Calculated properties

r2SCAN+rVV10 run on (111)-oriented CdF2 surface, reaction Cd* + 2 F* + TMEDA(g) → Cd vacancy + CdF2(TMEDA)(g) (TMEDA = tetramethylethylenediamine) at a top Cd atom (originally bonded to 7 F), 1.50 nm² surface cell (remark: not checked against measurements) finished: energy change of the overall reaction per etched atom = 3.12 eV
HSE06-D3(BJ)//r2SCAN+rVV10 run on amorphous HfOF2 model, reaction Hf* + 4 F* + 3 Ga(NMe2)3(g) → Hf vacancy + HfF(NMe2)3(g) + 3 GaF(NMe2)2(g) at a top Hf atom (originally bonded to 6 F), 1.39 nm² surface cell (remark: r2SCAN+rVV10 missed its lab check on which materials etch; one site of one small amorphous model) finished: energy change of the overall reaction per etched atom = 3.77 eV
ωB97M-V//r2SCAN+rVV10 run on bulk solid FeF3 (space group R-3c), etch reaction FeF3(s) + 2 Hhfac(g) → FeF(hfac)2(g) + 2 HF(g) (remark: only r2SCAN+rVV10 has a lab check's verdict) finished: energy change of the overall reaction per etched atom = 1.71 eV
r2SCAN+rVV10 run on F-covered monoclinic ZrO2(-111), 18.0 F atoms/nm², reaction Zr* + 4 F* + 2 N2H4(g) → Zr vacancy + ZrF4(N2H4)2(g) at a top Zr atom (originally bonded to 6 F; already out on the surface, 6.4 Å from its lattice site), rebuilt surface, 1.33 nm² simulation cell (remark: not checked against measurements; the surface has many rebuilt forms, and lower ones may exist; the surface is metastable, as it has a lower form) finished: energy change of the overall reaction per etched atom = 0.28 eV
RPBE//r2SCAN+rVV10 run on (110)-oriented MgF2 surface, reaction Mg* + 2 F* + 2 THF(g) → Mg vacancy + MgF2(THF)2(g) at a top Mg atom (originally bonded to 5 F), 1.58 nm² surface cell (remark: not checked against measurements) finished: energy change of the overall reaction per etched atom = 2.72 eV
ωB97M-V//r2SCAN+rVV10 run on BaF2(111), reaction Ba* + 2 F* + PMe3(g) → Ba vacancy + BaF2(PMe3)(g) at a top Ba atom (originally bonded to 7 F), 1.48 nm² cell (remark: not checked against measurements) finished: energy change of the overall reaction per etched atom = 5.58 eV
rev-vdW-DF2//r2SCAN+rVV10 run on bulk solid MnCl2 (space group R-3m), etch reaction MnCl2(s) + 2 Hacnac(g) → Mn(acnac)2(g) + 2 HCl(g) (acnac = 4-iminopent-2-en-2-olate) (remark: only r2SCAN+rVV10 has a lab check's verdict; a structure isn't fully relaxed; another spin state is close in energy) finished: energy change of the overall reaction per etched atom = 1.73 eV
r2SCAN+rVV10 run on bulk GaF3 (space group R-3c), etch reaction GaF3(s) + Hacnac(g) → GaF2(acnac)(g) + HF(g) (acnac = 4-iminopent-2-en-2-olate) finished: energy change of the overall reaction per etched atom = 1.77 eV
ωB97M-V//r2SCAN+rVV10 run on (111)-oriented SrF2 surface, reaction Sr* + 2 F* + CO(g) → Sr vacancy + SrF2(CO)(g) at a top Sr atom (originally bonded to 7 F), 1.29 nm² surface cell (remark: not checked against measurements) finished: energy change of the overall reaction per etched atom = 6.60 eV
HSE06-D3(BJ)//r2SCAN+rVV10 run on bulk solid ScF3 (space group Pm-3m), etch reaction ScF3(s) + 3 CH3SH(g) → Sc(SCH3)3(g) + 3 HF(g) (remark: only r2SCAN+rVV10 has a lab check's verdict) finished: energy change of the overall reaction per etched atom = 6.29 eV
ωB97M-V//r2SCAN+rVV10 run on (001)-oriented SnF4 surface, reaction Sn* + 4 F* + 2 CF3COOH(g) → Sn vacancy + SnF2(CF3COO)2(g) + 2 HF(g) at a top Sn atom (originally bonded to 6 F), 1.65 nm² surface cell (remark: r2SCAN+rVV10 missed its lab check on which materials etch) finished: energy change of the overall reaction per etched atom = 4.05 eV
ωB97M-V//r2SCAN+rVV10 run on bulk solid LaCl3 (space group P63/m), etch reaction LaCl3(s) + 2 HBr(g) → LaClBr2(g) + 2 HCl(g) (remark: only r2SCAN+rVV10 has a lab check's verdict) finished: energy change of the overall reaction per etched atom = 3.69 eV